Task: estimate the r2SCAN+rVV10//rev-vdW-DF2 result for MoCl<sub>5</sub>* dissociation to MoCl<sub>4</sub>* + Cl* on Cl/Mo(110) with an initial coverage of 5.3 Cl atoms/nm² (surface cell area 1.12 nm²) (remark: this method puts whole depositions too far uphill; the layer rearranges into a higher form than its reference, and a lower one may exist; it may split as it lands).
Answer: reaction energy with each species adsorbed separately -1.15 eV

Q: What does rev-vdW-DF2 give for the reaction AlH3(N(CH3)3)* → AlH3* + N(CH3)3* on Co(0001) (remark: this method puts whole depositions too far uphill)?
A: The reaction energy with each species adsorbed separately is 0.85 eV.